DFT results

Within r2SCAN+rVV10, a vacuum-separated HfO₂ (011) slab containing 8 cation planes and constructed from the non-centrosymmetric orthorhombic structure (space group Pca2_1) (polar axis c, with 1 H2O taken up on each face per 37 Å² cell) (remark: not checked against measurements; rough) is found to have a ΔE(S→T) of 4.9 eV.
Within r2SCAN+rVV10, an unsupported GaN(110) film (NaCl structure, Fm-3m, 5 cation layers) (bare) (remark: not checked against measurements; unsure, as the film's gap is nearly or fully closed in r2SCAN+rVV10; only metastable; rough) is found to have a ΔE(S→T) of 1.2 eV.
a freestanding (112̄0)-oriented film of wurtzite ZnO (P63mc, 10 cation layers thick) (with 1 × (O added as a peroxide) on each face per 29 Å² cell) was studied in r2SCAN+rVV10 (remark: not checked against measurements; rough), where its ΔE(S→T) equals 2.5 eV.
Within r2SCAN+rVV10, a t-ZrO₂ (112) slab in vacuum (P42/nmc, 8 cation layers) (indexed on a 3.6 × 3.6 × 5.2 Å cell, with 3 NH3 taken up on each face per 37 Å² cell) (remark: not checked against measurements; only metastable; rough) is found to have a ΔE(S→T) of 4.5 eV.
Within r2SCAN+rVV10, the 6-cation-layer free-standing (100) slab of C2/m θ-Al₂O₃ (indexed on a 11.8 × 2.9 × 5.6 Å cell, 2×1 cell, with 1 × (O added as a peroxide) on each face per 33 Å² cell) (remark: not checked against measurements; rough) is found to have a ΔE(S→T) of 4.7 eV.